| crystal | symmetry | case | functional | result | experiment |
|---|---|---|---|---|---|
| C7H2N2S2F3 | P-1 | gap: HSE06, wavelength: 589, thickness: 500 | an independent-particle absorption spectrum (r2SCAN, shifted to HSE06's gap) | calculated absorption onset relative to the band gap 0.02 eV; real part of the complex refractive index at 589 nm 2.06; Δn(589 nm) 0.479 | - |
| holmium bromide | C2/m, no. 12 | - | r2SCAN+rVV10 | ΔEf -2.13 eV per atom | HoBr3 (R-3): formation enthalpy -840.9 kJ/mol (298 K) |
| GaMn | R-3m, no. 166 | - | r2SCAN meta-GGA | shear modulus 55 GPa; Young's modulus (Y) 135 GPa | - |
| CoMnAs | Pnma, no. 62 | - | r2SCAN meta-GGA | largest site-resolved magnetic moment 3.69 μ_B; spontaneous magnetization 0.90 T; magnitude of the spin polarization at the Fermi level 7 %; E(lowest non-FM order) − E(FM) 31 meV per magnetic atom | - |
| PdNa2Se2 | Cmc2_1, no. 36 | - | AMSET (on r2SCAN's bands) | electron mobility μn in the solar cell 28.4 cm²/Vs; hole mobility in the cell 8.6 cm²/Vs | - |
| NiMnSc2O6 | R3 | - | r2SCAN+U | volume 10.5 Å3/atom | - |
| NdMg2FeO6 | Pc | (010) surface | r2SCAN meta-GGA | surface energy per unit area 1.29 J m⁻² | - |
| SrRb2Cl4 | Pbam, no. 55 | - | r2SCAN meta-GGA | net spin moment 0.00 μB per atom | - |
| Cu2Te3 (111) | C2/m, no. 12 | - | r2SCAN+rVV10 | WF 4.83 eV | - |
| W2CaO6 | Pnma, no. 62 | - | HSE06 hybrid DFT | calculated band-gap energy 0.00 eV | - |
| Heusler InTiCu2 (111) | Fm-3m, no. 225 | - | r2SCAN meta-GGA | surface energy per unit area 1.65 J m⁻² | - |
| BeAg2SiS4 (010) | Pc, no. 7 | - | r2SCAN meta-GGA | surface energy per unit area 0.27 J m⁻² | - |